Calculated properties

Crystal; System; Functional; Remark; Net Al growth per cycle (300 °C) [atoms/nm²]; Net Ni growth per cycle (300 °C) [atoms/nm²]
thermal ALD of NiAl on Al-terminated NiAl(100) from Ni(iPr-amd)2, then Al(CH3CH(CH2)CH3)3; doses: 10 Pa for 2 s then 100 Pa for 10 s, with 5 s purges, iPr-amd: N,N'-diisopropylacetamidinate; a mean-field microkinetic model on rev-vdW-DF2 (worse than guessing on published processes); "this model missed its lab check; the model has no sink for the precursor's carbon, so any that stays limits growth; the cycles deposit an excess of the co-reactant's metal, with solid C favoured; the co-reactant alone keeps depositing its own metal"; 180; 0.00